First-principles data

[r²SCAN] TiTaNb4N6 (P-6m2): phonon-limited basal-plane resistivity at 300 K = 33.27 μΩ·cm, ρph(300 K) along c = 34.90 μΩ·cm, λ = 0.282, electron mean free path at 300 K = 9.859 nm
[vdW-DF] SrLaIr (Cmcm): near-Fermi-level density of states (DOS, window half-width ≈ 0.2 eV) = 0.671 states/eV per atom
[SG4] VPdSi2 (P4/mmm): min. optical phonon freq. at Γ (imag. as negative) = 62.14 cm^-1
[BLYP] LaCu2Ga3 (P6/mmm): near-Fermi-level density of states (DOS, window half-width ≈ 0.2 eV) = 0.372 states/eV per atom
[PET-OMAD-S (machine-learned potential)] ZnCd2Se3 (P3m1), [0001] axis strained uniaxially by -3%: atomic volume = 26 Å³ per atom
[r²SCAN] KLiZnSe2 (I-4m2): mean phonon thermal conductivity κph at a temperature of 300 K = 2.413 W/(m·K), 300 K lattice thermal conductivity (LTC) transverse to the c axis = 3.100 W/(m·K), lattice thermal conductivity in the c direction at 300 K = 1.039 W/(m·K), average lattice thermal conductivity of the isotopically pure crystal at 300 K = 2.484 W/(m·K)
[HSE06] LaRhGa3 (I4mm), using the LaRhSi3 cell parameters: near-Fermi-level density of states (DOS, window half-width ≈ 0.2 eV) = 0.458 states/eV per atom
[HSE06] FrScTe2 (P63/mmc): computed Eg^dir = 1.961 eV
[PBEsol] Ba3Al3Ge2SbO14 (P321): min. optical phonon freq. at Γ (imag. as negative) = 81.81 cm^-1, mean electronic dielectric constant ε∞ = 3.412, static refractive index n(0) averaged over directions = 1.847, optical anisotropy Δn (ne − no) = -0.002
[r²SCAN+rVV10] LiScSn2O6 (R3), [0001] axis strained uniaxially by +1.2%: strain energy per atom = 0.998 meV per atom, axial stress under uniaxial loading (tensile positive) = 2.351 GPa
[PET-MAD-S 1.6 (machine-learned potential)] Mg2SSe (P-4m2): mean phonon thermal conductivity κph at a temperature of 300 K = 21.64 W/(m·K), 300 K lattice thermal conductivity (LTC) transverse to the c axis = 23.44 W/(m·K), lattice thermal conductivity in the c direction at 300 K = 18.04 W/(m·K), average lattice thermal conductivity of the isotopically pure crystal at 300 K = 23.29 W/(m·K)
[r²SCAN+D3(BJ)-ATM] Ca2LaTaO6 (C2/m): mh* (harmonic average over directions) = 2.257 m_0